Simulation summary

adsorbate-free Pt(111), etch step CHF3(g) → CHF2 (on 1 Pt) + F (on 1 Pt) (CHF3 breaking its C-F bond), surface unit cell of 1.07 nm² by r2SCAN+rVV10 (remark: its electronic state is in doubt) => fluorine-carbon distance in the transition-state geometry, for the bond that breaks 2.09 Å, lower bound on the imaginary frequency of the transition state 514 cm⁻¹